Relaxed structures from a DFT study of interstitial O near the interface of orthorhombic HfO2(100) on amorphous SiO2

They can include metastable forms and reference structures, such as a clean host or a free molecule. Learned potentials proposed many of the starting structures, and made any amorphous part.

A periodic cell (Hf50O175Si37, charge -1, net moment 1 μB), relaxed in r2SCAN:
262
Lattice="11.2608 0 0 0.0512 11.2991 0 0 0 25.829" pbc="T T T"
O 9.648 7.969 0.014
O 11.173 10.207 0.019
O 6.706 1.069 0.124
O 2.882 6.006 0.163
O 4.95 7.62 0.217
O 9.273 1.9 0.301
O 0.349 6.757 0.326
O 7.243 8.834 0.267
O 4.855 4.13 0.415
O 2.452 10.907 0.394
Hf 2.404 1.829 0.951
Hf 9.079 4.109 0.957
Hf 1.1 4.949 0.964
Hf 3.556 9.29 1.103
Hf 11.257 8.569 1.192
Hf 6.809 10.684 1.249
Hf 4.621 5.86 1.297
Hf 10.428 0.599 1.432
Hf 5.876 2.782 1.351
Hf 8.199 7.371 1.409
O 8.76 10.688 1.733
O 4.226 1.581 1.78
O 10.871 3.67 1.834
O 6.561 6.166 1.874
O 1.862 8.401 1.88
O 0.954 1.073 2.443
O 7.673 3.306 2.416
O 2.017 3.377 2.424
O 5.328 10.033 2.398
O 8.862 5.573 2.569
O 4.161 7.851 2.638
O 9.898 7.886 2.554
O 6.469 0.999 2.696
O 3.206 5.544 2.653
O 10.999 10.178 2.661
O 0.718 6.083 2.939
O 5.29 3.979 3.026
O 7.485 8.602 2.997
O 3.027 10.643 3.014
O 9.767 1.598 3.106
Hf 4.609 0.499 3.606
Hf 0.261 2.822 3.612
Hf 7.037 5.08 3.646
Hf 2.423 7.279 3.615
Hf 9.246 9.642 3.713
Hf 7.915 1.794 4.007
Hf 3.415 4.036 4.014
Hf 10.267 6.26 4.018
Hf 5.638 8.537 3.967
Hf 1.269 10.815 3.975
O 3.465 1.935 4.439
O 10.284 4.193 4.505
O 5.802 6.47 4.483
O 1.234 8.723 4.479
O 8.051 11.034 4.506
O 0.501 1.263 5.009
O 9.518 8.056 5.041
O 5.041 10.295 5.019
O 7.257 3.538 5.052
O 2.728 5.781 5.105
O 6.117 1.283 5.248
O 1.661 3.513 5.199
O 8.427 5.782 5.203
O 3.912 8.024 5.219
O 10.671 10.317 5.23
O 9.102 1.992 5.74
O 4.637 4.216 5.716
O 0.166 6.484 5.714
O 6.9 8.76 5.685
O 2.455 11.011 5.705
Hf 2.286 1.767 6.267
Hf 9.055 4.047 6.287
Hf 4.541 6.302 6.269
Hf 0.066 8.58 6.251
Hf 6.816 10.85 6.262
Hf 10.307 0.605 6.603
Hf 5.825 2.841 6.65
Hf 1.346 5.085 6.65
Hf 8.066 7.378 6.599
Hf 3.641 9.609 6.61
O 10.881 3.925 7.136
O 6.373 6.169 7.141
O 1.918 8.47 7.094
O 8.639 10.722 7.126
O 4.109 1.7 7.167
O 0.831 1.091 7.571
O 9.86 7.894 7.607
O 7.594 3.409 7.722
O 3.134 5.599 7.673
O 5.41 10.162 7.662
O 6.523 1.112 7.832
O 8.734 5.635 7.823
O 4.293 7.879 7.808
O 10.997 10.14 7.782
O 1.953 3.338 7.89
O 0.742 6.198 8.325
O 7.491 8.472 8.333
O 3.061 10.704 8.337
O 9.718 1.712 8.363
O 5.223 3.913 8.429
Hf 2.492 7.369 8.839
Hf 4.749 0.586 8.927
Hf 0.148 2.837 8.921
Hf 6.92 5.166 8.915
Hf 9.192 9.664 8.854
Hf 1.224 10.757 9.131
Hf 10.162 6.384 9.165
Hf 7.856 1.905 9.33
Hf 3.384 3.946 9.33
Hf 5.664 8.628 9.317
O 1.18 8.691 9.607
O 10.255 4.321 9.781
O 5.752 6.549 9.847
O 3.447 1.873 9.883
O 8.305 11.203 9.913
O 0.562 1.182 10.074
O 2.664 5.765 10.234
O 9.572 8.117 10.195
O 5.031 10.344 10.285
O 10.676 10.299 10.319
O 6.149 1.289 10.365
O 8.338 5.947 10.389
O 3.793 8.111 10.373
O 7.206 3.691 10.456
O 1.555 3.482 10.59
O 7.006 8.949 10.93
O 9.13 2.191 11.041
O 11.253 6.529 10.996
O 4.491 4.176 11.059
O 2.262 10.804 11.063
Hf 8.994 4.231 11.448
Hf 4.348 6.337 11.42
Hf 0.153 8.622 11.405
Hf 2.151 1.514 11.457
Hf 9.934 0.4 11.591
Hf 6.692 10.97 11.583
Hf 1.2 5.229 11.832
Hf 8.226 7.537 11.849
O 1.849 8.232 12.245
Hf 3.462 9.422 12.23
Hf 5.848 3.488 12.402
O 10.793 3.961 12.467
O 8.407 11.085 12.544
O 0.267 1.466 12.572
O 5.912 5.675 12.601
O 4.694 7.799 12.8
O 3.423 1.117 12.941
O 2.946 5.791 12.868
O 8.82 5.795 12.88
O 9.847 8.204 12.857
O 10.951 10.325 12.871
O 6.019 1.499 12.954
O 5.21 10.505 13.034
O 1.848 3.304 13.265
O 7.752 3.704 13.315
Si 0.252 2.849 13.371
O 7.144 7.932 13.42
Si 4.798 0.677 13.678
O 0.691 5.908 13.706
O 4.457 3.528 13.803
Si 5.953 6.908 13.836
Si 10.297 9.325 13.97
O 2.782 9.855 14.088
Si 8.139 5.072 14.191
Si 2.154 6.14 14.314
Si 3.009 3.546 14.472
O 10.983 2.704 14.841
O 6.897 5.842 14.828
O 0.313 8.823 14.797
O 4.942 7.074 15.12
Si 1.904 8.983 15.101
O 9.148 9.615 15.078
O 2.618 4.894 15.248
O 2.435 7.462 15.15
O 4.804 0.817 15.316
O 9.202 4.933 15.405
O 2.768 2.344 15.532
O 0.392 0.357 15.944
Si 11.021 1.813 16.178
Si 4.088 1.875 16.339
O 9.597 7.403 16.433
O 4.969 3.242 16.541
O 9.474 1.6 16.596
Si 9.223 8.976 16.584
O 1.858 9.593 16.626
Si 9.562 5.818 16.719
Si 0.617 10.509 17.096
O 7.457 3.147 17.228
O 0.542 2.673 17.3
O 10.944 5.174 17.275
O 10.455 9.733 17.343
O 7.801 9.161 17.39
Si 6.003 3.654 17.706
Si 8.646 2.246 17.816
O 3.723 1.384 17.851
O 8.576 5.589 17.963
Si 11.096 3.833 18.176
O 6.053 5.214 18.151
O 0.918 0.005 18.47
O 8 1.043 18.671
O 9.682 3.17 18.67
Si 7.346 5.837 18.941
Si 7.084 8.92 18.85
O 5.588 2.786 19.011
O 5.467 9.031 19.144
Si 4.298 1.864 19.307
O 7.368 7.401 19.285
O 0.733 4.194 19.448
O 1.277 6.84 19.683
Si 8.436 0.124 19.92
O 7.774 9.982 19.859
Si 0.356 10.92 19.913
O 10.067 11.265 19.946
O 0.55 9.333 20.021
O 4.776 0.557 20.105
O 3.335 2.667 20.363
O 7.51 5.071 20.358
Si 1.196 5.386 20.402
O 3.083 8.695 20.376
Si 1.546 8.198 20.535
Si 4.693 8.765 20.566
O 2.673 5.106 20.961
O 0.994 0.427 21.117
O 5.122 4.365 21.179
O 8.042 0.894 21.26
O 5.199 7.418 21.316
Si 3.617 3.898 21.419
Si 6.631 4.632 21.64
Si 4.722 0.18 21.682
O 0.2 5.491 21.679
O 5.073 9.904 21.663
O 1.066 7.929 22.067
O 7.267 3.272 22.217
O 3.289 0.446 22.318
Si 7.273 1.679 22.402
Si 1.717 0.661 22.528
O 5.782 1.067 22.522
O 6.544 5.78 22.788
Si 0.464 6.614 22.822
Si 5.482 7.007 22.861
O 3.435 3.643 23.017
O 1.424 2.141 23.12
O 4.109 6.657 23.627
O 1.272 10.882 23.644
O 10.364 6.763 23.67
O 6.174 8.214 23.72
O 8.115 1.421 23.763
O 1.633 6.21 23.842
Si 2.544 2.838 24.114
Si 2.847 6.944 24.644
O 3.326 1.714 24.947
O 2.679 8.474 25.134
Si 5.871 8.664 25.227
Si 1.16 11.056 25.231
Si 7.909 1.921 25.258
Si 10.152 6.423 25.257
O 1.894 3.568 25.47
O 10.644 4.774 25.505
O 7.414 3.419 25.614
O 5.198 10.089 25.611
O 0.591 1.224 25.746
O 8.602 5.877 25.797

A periodic cell (Hf50O175Si37, charge -1, net moment 1 μB), relaxed in r2SCAN:
262
Lattice="11.2608 0 0 0.0512 11.2991 0 0 0 25.829" pbc="T T T"
O 9.644 7.973 0.008
O 11.16 10.218 0.027
O 6.703 1.071 0.131
O 2.875 6.008 0.165
O 4.938 7.629 0.216
O 9.269 1.897 0.287
O 0.342 6.761 0.325
O 7.237 8.839 0.265
O 4.855 4.135 0.414
O 2.444 10.91 0.385
Hf 2.4 1.835 0.949
Hf 9.073 4.11 0.951
Hf 1.091 4.952 0.962
Hf 3.547 9.292 1.094
Hf 11.252 8.574 1.19
Hf 4.618 5.864 1.294
Hf 6.806 10.685 1.252
Hf 10.423 0.609 1.434
Hf 5.874 2.785 1.351
Hf 8.197 7.375 1.405
O 8.757 10.697 1.737
O 4.224 1.584 1.775
O 10.867 3.67 1.831
O 6.559 6.173 1.866
O 1.854 8.41 1.884
O 0.952 1.08 2.445
O 7.673 3.309 2.41
O 2.018 3.385 2.424
O 5.319 10.039 2.389
O 8.863 5.578 2.564
O 4.154 7.864 2.637
O 9.895 7.892 2.552
O 6.463 1.005 2.713
O 3.211 5.555 2.659
O 10.996 10.185 2.666
O 0.721 6.09 2.939
O 5.291 3.985 3.024
O 7.483 8.617 2.989
O 3.02 10.656 3.013
O 9.766 1.607 3.109
Hf 4.597 0.501 3.602
Hf 0.266 2.831 3.612
Hf 7.038 5.087 3.641
Hf 2.421 7.288 3.616
Hf 9.245 9.649 3.714
Hf 7.918 1.798 4.015
Hf 3.42 4.049 4.019
Hf 10.27 6.268 4.016
Hf 5.636 8.546 3.959
Hf 1.263 10.826 3.978
O 3.478 1.95 4.443
O 10.292 4.204 4.502
O 5.799 6.482 4.467
O 1.239 8.733 4.489
O 8.059 11.039 4.511
O 0.504 1.275 5.012
O 7.265 3.546 5.043
O 9.524 8.066 5.042
O 5.042 10.304 5.007
O 2.733 5.795 5.112
O 1.667 3.526 5.202
O 8.433 5.793 5.189
O 3.916 8.039 5.224
O 10.674 10.327 5.244
O 6.147 1.282 5.294
O 9.117 2 5.747
O 4.648 4.231 5.716
O 0.167 6.494 5.72
O 6.91 8.774 5.675
O 2.455 11.03 5.707
Hf 2.291 1.786 6.269
Hf 9.067 4.058 6.282
Hf 4.55 6.316 6.271
Hf 0.07 8.589 6.264
Hf 6.822 10.843 6.271
Hf 10.318 0.615 6.61
Hf 8.078 7.386 6.586
Hf 3.635 9.626 6.603
Hf 5.831 2.856 6.655
Hf 1.355 5.102 6.661
O 10.898 3.924 7.139
O 6.394 6.177 7.098
O 1.913 8.501 7.117
O 8.637 10.758 7.144
O 4.111 1.708 7.16
O 0.837 1.11 7.581
O 9.86 7.91 7.618
O 5.393 10.186 7.632
O 7.613 3.404 7.694
O 3.148 5.623 7.681
O 8.748 5.644 7.803
O 4.277 7.914 7.812
O 10.993 10.155 7.801
O 6.498 1.136 7.933
O 1.988 3.358 7.899
O 0.756 6.213 8.338
O 7.49 8.502 8.314
O 9.737 1.711 8.401
O 5.238 3.915 8.414
O 3.066 10.749 8.355
Hf 4.724 0.625 8.938
Hf 0.188 2.853 8.927
Hf 6.933 5.175 8.896
Hf 2.507 7.385 8.871
Hf 9.18 9.672 8.87
Hf 1.223 10.759 9.146
Hf 10.155 6.387 9.175
Hf 7.9 1.892 9.332
Hf 3.417 4.012 9.349
Hf 5.671 8.66 9.281
O 1.185 8.705 9.632
O 5.712 6.563 9.698
O 10.267 4.308 9.772
O 3.5 1.928 9.938
O 8.205 11.184 9.909
O 0.599 1.197 10.095
O 2.724 5.797 10.242
O 9.534 8.109 10.211
O 5.125 10.422 10.227
O 10.652 10.318 10.334
O 7.273 3.673 10.38
O 8.351 5.92 10.365
O 3.84 8.148 10.433
O 6.147 1.439 10.598
O 1.592 3.514 10.581
O 6.946 8.905 10.944
O 4.624 4.247 11.044
O 11.25 6.506 10.995
O 9.132 2.174 11.101
O 2.272 10.811 11.078
Hf 4.497 6.385 11.44
Hf 0.086 8.598 11.413
Hf 2.178 1.524 11.479
Hf 9.026 4.243 11.451
Hf 6.703 10.914 11.644
Hf 9.981 0.403 11.653
Hf 1.262 5.255 11.825
Hf 8.097 7.488 11.899
Hf 5.924 3.06 12.113
O 6.308 6.259 12.296
O 1.788 8.183 12.258
Hf 3.362 9.404 12.287
O 10.844 3.958 12.45
O 8.445 11.047 12.541
O 0.312 1.46 12.612
O 3.039 5.799 12.829
O 3.482 1.055 12.932
O 8.839 5.748 12.925
O 4.613 7.825 12.943
O 9.828 8.155 12.858
O 10.967 10.274 12.9
O 5.159 10.381 13.041
O 6.102 1.274 13.112
O 1.926 3.287 13.213
O 7.573 3.719 13.179
Si 0.316 2.873 13.376
O 7.254 8.198 13.544
O 4.579 3.433 13.602
Si 4.789 0.529 13.745
O 0.804 5.814 13.742
Si 5.984 7.237 13.863
Si 10.29 9.253 13.98
Si 7.93 5.072 14.111
O 2.696 9.843 14.132
Si 2.278 6.102 14.303
Si 3.177 3.506 14.356
O 6.649 5.866 14.661
O 11.047 2.721 14.846
O 0.292 8.713 14.816
Si 1.873 8.913 15.145
O 9.165 9.616 15.088
O 2.872 4.864 15.168
O 2.492 7.421 15.168
O 5.213 7.646 15.284
O 4.752 0.677 15.377
O 2.833 2.333 15.434
O 8.903 4.895 15.404
O 0.385 0.317 15.944
Si 11.049 1.793 16.163
Si 4.072 1.821 16.332
O 9.5 7.352 16.392
O 5.006 3.154 16.507
O 9.491 1.605 16.555
Si 9.184 8.939 16.573
Si 9.442 5.761 16.668
O 1.806 9.528 16.667
O 10.848 5.078 17.118
Si 0.571 10.469 17.107
O 0.567 2.641 17.299
O 7.46 3.1 17.252
O 7.767 9.146 17.38
O 10.418 9.677 17.358
Si 5.999 3.594 17.7
O 3.649 1.39 17.848
Si 8.663 2.2 17.802
O 8.574 5.559 18.004
Si 11.074 3.817 18.118
O 6.04 5.16 18.128
O 0.9 11.294 18.47
O 8.031 0.975 18.633
O 9.695 3.12 18.663
Si 7.05 8.903 18.835
Si 7.31 5.807 18.937
O 5.55 2.744 19.004
O 5.439 9.044 19.145
Si 4.241 1.849 19.304
O 7.301 7.375 19.253
O 0.7 4.267 19.368
O 1.276 6.871 19.676
Si 8.412 0.089 19.922
O 7.763 9.942 19.856
Si 0.329 10.924 19.932
O 10.04 11.246 20.027
O 4.705 0.538 20.105
O 0.538 9.342 20.05
O 3.293 2.663 20.363
O 7.474 5.063 20.363
Si 1.176 5.41 20.37
O 3.073 8.72 20.398
Si 1.542 8.213 20.55
Si 4.684 8.777 20.573
O 2.647 5.104 20.933
O 0.992 0.45 21.108
O 7.96 0.893 21.226
O 5.094 4.353 21.171
O 5.186 7.425 21.316
Si 3.585 3.899 21.409
Si 6.598 4.625 21.645
Si 4.689 0.179 21.687
O 0.186 5.499 21.655
O 5.078 9.91 21.673
O 1.069 7.924 22.079
O 7.243 3.273 22.227
O 3.263 0.426 22.343
Si 7.234 1.678 22.395
Si 1.693 0.665 22.531
O 5.735 1.089 22.519
O 6.512 5.772 22.792
Si 0.455 6.604 22.816
Si 5.464 7.011 22.861
O 3.405 3.657 23.009
O 1.406 2.145 23.125
O 4.088 6.668 23.625
O 1.233 10.888 23.642
O 10.355 6.756 23.664
O 6.168 8.211 23.721
O 8.085 1.407 23.751
O 1.618 6.193 23.843
Si 2.529 2.844 24.112
Si 2.827 6.942 24.643
O 3.319 1.724 24.944
O 2.655 8.472 25.134
Si 7.901 1.918 25.248
Si 5.864 8.668 25.225
Si 1.145 11.063 25.231
Si 10.146 6.425 25.253
O 1.885 3.573 25.471
O 10.639 4.776 25.503
O 7.41 3.418 25.605
O 5.191 10.094 25.605
O 0.586 1.232 25.75
O 8.597 5.88 25.794

A periodic cell (Hf50O175Si37, charge -1, net moment 1 μB), relaxed in r2SCAN:
262
Lattice="11.2608 0 0 0.0512 11.2991 0 0 0 25.829" pbc="T T T"
O 9.643 7.974 0.01
O 11.159 10.219 0.029
O 6.703 1.073 0.133
O 2.874 6.01 0.166
O 4.938 7.631 0.218
O 9.269 1.899 0.289
O 0.342 6.762 0.327
O 7.237 8.84 0.267
O 4.855 4.136 0.416
O 2.444 10.911 0.387
Hf 2.4 1.836 0.951
Hf 9.073 4.111 0.953
Hf 1.091 4.954 0.964
Hf 3.547 9.294 1.096
Hf 11.252 8.576 1.192
Hf 4.618 5.866 1.296
Hf 6.806 10.687 1.254
Hf 10.422 0.61 1.436
Hf 5.874 2.787 1.353
Hf 8.197 7.377 1.407
O 8.756 10.699 1.739
O 4.223 1.585 1.777
O 10.866 3.672 1.833
O 6.559 6.174 1.868
O 1.854 8.411 1.886
O 0.952 1.081 2.447
O 7.673 3.31 2.412
O 2.017 3.387 2.426
O 5.319 10.04 2.392
O 8.863 5.579 2.566
O 4.153 7.866 2.639
O 9.895 7.894 2.554
O 6.463 1.006 2.715
O 3.211 5.556 2.661
O 10.996 10.186 2.669
O 0.721 6.092 2.941
O 5.291 3.986 3.026
O 7.483 8.618 2.991
O 3.02 10.658 3.015
O 9.766 1.609 3.111
Hf 4.597 0.503 3.604
Hf 0.266 2.832 3.614
Hf 7.038 5.088 3.643
Hf 2.421 7.289 3.619
Hf 9.245 9.65 3.716
Hf 7.918 1.799 4.017
Hf 3.42 4.05 4.021
Hf 10.269 6.27 4.018
Hf 5.635 8.547 3.961
Hf 1.263 10.827 3.98
O 3.478 1.951 4.445
O 10.292 4.205 4.504
O 5.799 6.484 4.469
O 1.239 8.735 4.491
O 8.058 11.04 4.513
O 0.504 1.277 5.014
O 7.265 3.547 5.045
O 9.524 8.067 5.044
O 5.042 10.306 5.009
O 2.733 5.796 5.114
O 1.667 3.528 5.204
O 8.433 5.795 5.191
O 3.916 8.04 5.226
O 10.674 10.328 5.246
O 6.147 1.284 5.296
O 9.117 2.002 5.749
O 4.647 4.233 5.718
O 0.167 6.495 5.722
O 6.91 8.775 5.677
O 2.454 11.032 5.709
Hf 2.29 1.788 6.271
Hf 9.067 4.059 6.284
Hf 4.55 6.318 6.273
Hf 0.07 8.59 6.266
Hf 6.822 10.845 6.273
Hf 10.317 0.616 6.612
Hf 8.078 7.387 6.588
Hf 3.635 9.628 6.605
Hf 5.831 2.858 6.657
Hf 1.355 5.103 6.664
O 10.898 3.925 7.141
O 6.394 6.179 7.1
O 1.913 8.502 7.119
O 8.637 10.76 7.146
O 4.111 1.709 7.163
O 0.837 1.111 7.583
O 9.86 7.912 7.62
O 5.393 10.188 7.634
O 7.613 3.405 7.697
O 3.148 5.624 7.683
O 8.748 5.646 7.805
O 4.276 7.915 7.814
O 10.992 10.157 7.803
O 6.497 1.137 7.935
O 1.988 3.36 7.901
O 0.756 6.215 8.34
O 7.49 8.504 8.316
O 9.736 1.712 8.403
O 5.237 3.916 8.416
O 3.066 10.751 8.357
Hf 4.724 0.627 8.94
Hf 0.188 2.855 8.93
Hf 6.933 5.176 8.898
Hf 2.507 7.387 8.873
Hf 9.18 9.673 8.873
Hf 1.223 10.76 9.148
Hf 10.155 6.389 9.178
Hf 7.9 1.894 9.335
Hf 5.671 8.661 9.283
Hf 3.417 4.013 9.351
O 1.185 8.706 9.634
O 5.712 6.565 9.7
O 10.267 4.309 9.774
O 3.499 1.93 9.94
O 8.205 11.186 9.912
O 0.598 1.199 10.098
O 2.724 5.798 10.245
O 9.534 8.111 10.213
O 5.125 10.423 10.229
O 10.651 10.319 10.336
O 7.273 3.675 10.383
O 8.351 5.922 10.367
O 3.84 8.149 10.435
O 6.147 1.44 10.6
O 1.592 3.515 10.583
O 6.946 8.907 10.945
O 4.624 4.249 11.046
O 11.25 6.508 10.998
O 9.132 2.175 11.104
O 2.272 10.812 11.08
Hf 4.497 6.386 11.443
Hf 0.086 8.6 11.415
Hf 2.178 1.526 11.482
Hf 9.025 4.245 11.454
Hf 6.703 10.915 11.646
Hf 9.981 0.404 11.656
Hf 1.262 5.257 11.828
Hf 8.097 7.489 11.901
Hf 5.924 3.061 12.116
O 6.308 6.261 12.298
O 1.788 8.184 12.259
Hf 3.361 9.405 12.289
O 10.844 3.959 12.452
O 8.445 11.049 12.543
O 0.312 1.462 12.614
O 3.039 5.801 12.831
O 3.481 1.057 12.934
O 8.839 5.75 12.927
O 4.612 7.826 12.945
O 9.828 8.156 12.86
O 10.966 10.275 12.902
O 5.158 10.383 13.043
O 6.102 1.276 13.114
O 1.926 3.289 13.215
O 7.573 3.721 13.181
Si 0.316 2.875 13.378
O 7.254 8.201 13.545
O 4.579 3.435 13.604
Si 4.789 0.531 13.748
O 0.804 5.816 13.744
Si 5.983 7.241 13.866
Si 10.29 9.254 13.982
Si 7.928 5.074 14.113
O 2.696 9.845 14.134
Si 2.278 6.103 14.305
Si 3.177 3.508 14.358
O 6.648 5.869 14.663
O 11.047 2.723 14.848
O 0.293 8.715 14.818
Si 1.873 8.914 15.147
O 9.165 9.617 15.09
O 2.872 4.866 15.171
O 2.493 7.423 15.171
O 5.215 7.653 15.288
O 4.752 0.677 15.379
O 2.833 2.335 15.436
O 8.901 4.897 15.406
O 0.384 0.318 15.945
Si 11.049 1.795 16.165
Si 4.071 1.821 16.334
O 9.5 7.353 16.394
O 5.006 3.154 16.51
O 9.491 1.606 16.557
Si 9.183 8.94 16.575
Si 9.441 5.762 16.67
O 1.806 9.53 16.669
O 10.847 5.078 17.119
Si 0.57 10.471 17.109
O 0.568 2.643 17.301
O 7.461 3.099 17.256
O 7.766 9.148 17.381
O 10.417 9.678 17.36
Si 5.999 3.593 17.703
Si 8.664 2.2 17.805
O 3.648 1.391 17.85
O 8.573 5.559 18.006
Si 11.074 3.818 18.12
O 6.039 5.159 18.131
O 0.897 11.297 18.471
O 8.035 0.973 18.634
O 9.697 3.12 18.666
Si 7.051 8.904 18.837
Si 7.31 5.808 18.94
O 5.55 2.743 19.007
O 5.44 9.047 19.148
Si 4.24 1.85 19.307
O 7.3 7.375 19.254
O 0.701 4.269 19.369
O 1.277 6.873 19.677
Si 8.413 0.089 19.926
O 7.765 9.941 19.858
Si 0.329 10.925 19.935
O 0.539 9.344 20.049
O 10.041 11.247 20.038
O 4.702 0.539 20.108
O 3.293 2.664 20.366
O 7.474 5.064 20.366
Si 1.176 5.411 20.372
O 3.074 8.722 20.401
Si 1.543 8.214 20.552
Si 4.685 8.779 20.576
O 2.647 5.105 20.935
O 0.997 0.45 21.108
O 7.957 0.893 21.228
O 5.094 4.353 21.173
O 5.186 7.426 21.319
Si 3.585 3.9 21.411
Si 6.598 4.626 21.647
Si 4.689 0.181 21.69
O 0.186 5.501 21.657
O 5.08 9.912 21.677
O 1.068 7.926 22.081
O 7.244 3.274 22.23
O 3.264 0.425 22.349
Si 7.234 1.68 22.398
Si 1.694 0.665 22.534
O 5.734 1.092 22.522
O 6.512 5.773 22.794
Si 0.455 6.606 22.817
Si 5.464 7.012 22.864
O 3.405 3.659 23.011
O 1.406 2.146 23.127
O 4.089 6.669 23.627
O 1.231 10.889 23.645
O 10.355 6.758 23.666
O 6.168 8.212 23.723
O 8.085 1.408 23.753
O 1.618 6.195 23.844
Si 2.529 2.845 24.114
Si 2.827 6.944 24.645
O 3.318 1.726 24.946
O 2.656 8.473 25.136
Si 7.9 1.919 25.25
Si 5.864 8.67 25.227
Si 1.144 11.064 25.233
Si 10.145 6.426 25.255
O 1.884 3.575 25.473
O 10.639 4.777 25.505
O 7.41 3.419 25.607
O 5.191 10.095 25.607
O 0.585 1.233 25.752
O 8.597 5.881 25.796
